First-principles data

free pair of neutral zinc and iodine atoms, head-on approach along the lowest potential curve found, at the stated c.m. energy by scalar-relativistic Hartree-Fock (remark: not checked against measurements) => distance of closest approach at 1 eV 2.013 Å, distance of closest approach at 3 eV 1.883 Å, distance of closest approach at 10 eV 1.660 Å, distance of closest approach at 30 eV 1.405 Å, distance of closest approach at 100 eV 1.120 Å, distance of closest approach at 300 eV 0.887 Å
RhSi (space group Pnma), Rh vacancy by r²SCAN + transition-state theory with r²SCAN vibrations (remark: this method missed its lab check on diffusion in compounds; a lower path may exist) => lg D of the migrating defect in the [100] direction (a axis), D in cm² s⁻¹, 300 °C -24.1
production of NCO⁻ plus P(NCO)2 by dissociative attachment of a free electron to vapor-phase P(NCO)3 by B2GP-PLYP-D3(BJ)//ωB97X-D3(BJ) (remark: not checked against measurements) => E_th (thermochemical, 0 K) 0.12 eV
Rh (space group Fm-3m, cubic), exchange of a solute Co atom with a neighboring Rh vacancy, hop length 2.69 Å, hop vector (0, 0.5, 0.5) in units of the lattice vectors a, b, c by RPBE (remark: not checked against measurements) => migration barrier 1.18 eV